Simulation summary

With DFT-HSE06, we obtain for the Si interstitial in 3R-MoS2 (R3m) (remark: a further charge may be stable; a lower state may be missing; this method missed its lab check) a highest stable charge of 2 e and a lowest stable charge of 0.00 e.
Calculations on the Na interstitial in γ-InSe (R3m) with DD-RSH-CAM (remark: a lower state may be missing; this method missed its lab check) yield a highest stable charge of 1 e and a lowest stable charge of 0.00 e.
With DFT-HSE06, we obtain for Mo replacing Ga in ordered Ga0.125Al0.875N (Cm) (ordered alloy) a highest stable charge of 3 e.
Calculations on interstitial Al in B-Nb2O5 (C2/c) with r2SCAN with HSE06 band edges (remark: a lower state may be missing; a further charge may be stable) yield a highest stable charge of 3 e and a lowest stable charge of 1 e.
With DD-RSH-CAM, we obtain for Co on Si's site in 4H-SiC (P63mc) (on the 2b site with 4 C neighbours at a mean 1.89 Å) (remark: this method missed its lab check) a highest stable charge of 1 e and a lowest stable charge of -2 e.
Calculations on La replacing Be in bromellite (BeO) with r2SCAN with HSE06 band edges (remark: the carriers may be the host's own; a further charge may be stable; this method missed its lab check) yield a highest stable charge of 1 e.
Calculations on W on Ga's site in zinc-blende GaP (F-43m) with r2SCAN with HSE06 band edges yield a highest stable charge of 1 e and a lowest stable charge of -1 e.
Calculations on P replacing O in YAG (Y3Al5O12) with r2SCAN with HSE06 band edges (remark: a further charge may be stable; this method missed its lab check) yield a highest stable charge of 5 e and a lowest stable charge of -1 e.
With DFT-HSE06, we obtain for the Mg interstitial in t-ZrO2 (remark: a lower state may be missing; a further charge may be stable; this method missed its lab check) a highest stable charge of 2 e and a lowest stable charge of 0.00 e.
Calculations on Sc on Hf's site in HfO2 (P42/nmc) with DFT-HSE06 (remark: not checked against measurements) yield a highest stable charge of 1 e and a lowest stable charge of -1 e.
Calculations on Bi replacing Al in ordered In0.125Al0.875N (Cm) (ordered-alloy cell, site 2a, N coordination number 4, mean interatomic distance to these N atoms 1.91 Å) with DFT-HSE06 yield a highest stable charge of 2 e and a lowest stable charge of -1 e.
With DD-RSH-CAM, we obtain for a Rh substitutional in α-Ge (remark: a charge may not be stable; a further charge may be stable; this method missed its lab check) a highest stable charge of 1 e.
Calculations on substitutional defect (CN)_Se in an unsupported 2H-MoSe2 monolayer with DFT-HSE06 yield a highest stable charge of 1 e and a lowest stable charge of -1 e.
With DFT-HSE06, we obtain for Sb replacing Al in B3 AlP a highest stable charge of 2 e and a lowest stable charge of 0.00 e.
Calculations on Ag replacing Ga in α-GaN with DD-RSH-CAM yield a highest stable charge of 1 e and a lowest stable charge of -2 e.
With DFT-HSE06, we obtain for the Cl interstitial in macedonite (PbTiO3) (remark: a lower state may be missing; the guest may have taken a host atom's site; this method missed its lab check) a highest stable charge of 1 e and a lowest stable charge of -1 e.